PET-OMat-S (machine-learned potential) run on rhombohedral ordered Mg0.4Zn0.6S0.2Te0.8 in No. 160 finished: lowest q = 0 optical phonon frequency ν_opt (minus sign if imaginary) = 25.11 cm^-1
PET-MAD-S 1.6 (machine-learned potential) run on orthorhombic AuPdRhZr in No. 47, under uniaxial strain of +0.8% in the [010] direction finished: lowest q = 0 optical phonon frequency ν_opt (minus sign if imaginary) = 110.3 cm^-1
PBEsol run on tetragonal N3TaV2 in No. 123, using the TaNb2N3 cell parameters finished: lowest q = 0 optical phonon frequency ν_opt (minus sign if imaginary) = -155.1 cm^-1
CHGNet 0.3.0 (machine-learned potential) run on trigonal Cu2Ni in No. 164, uniaxial [11-20] strain of +2.25%, laterally clamped finished: lowest q = 0 optical phonon frequency ν_opt (minus sign if imaginary) = 76.12 cm^-1